{"formula": "C₁₁H₁₂Cl₂N₆O", "sg": "P1̄", "xc": "r²SCAN+rVV10", "electrons per atom (filled shells, C 2p)": 2.5, "band centre from the valence band top (filled shells, C 2p) [eV]": -5.17, "electrons per atom (filled shells, H 1s)": 0.6, "band centre from the valence band top (filled shells, H 1s) [eV]": -6.33, "electrons per atom (filled shells, O 2p)": 4.7, "band centre from the valence band top (filled shells, O 2p) [eV]": -2.96}